Calculated properties

| Formula | System | Theory | Remark | Etch product desorption energy [eV] |
|---|---|---|---|---|
| amorphous HfO$_2$ with 6.7 F/nm² | reaction Hf(NMe2)* + 3 F* → Hf vacancy + HfF3(NMe2)(g) at a top Hf atom (originally bonded to 5 F and 1 O), surface unit cell of 1.19 nm² | HSE06-D3(BJ)//r²SCAN+rVV10 | not checked against measurements; one patch of a glass that a learned potential made; the surface is metastable, as it has a lower form | 4.37 |
| bare α-Al2O3(0001) | reaction AlCl3(CO)2* + 3 H* (on O) → Al vacancy holding 3 H + AlCl3(CO)2(g) at a top Al atom (originally bonded to 3 O), 1.37 nm² cell | r²SCAN+rVV10 | not checked against measurements; a state may be metastable; the last uptake includes an O atom's return to its site | 2.51 |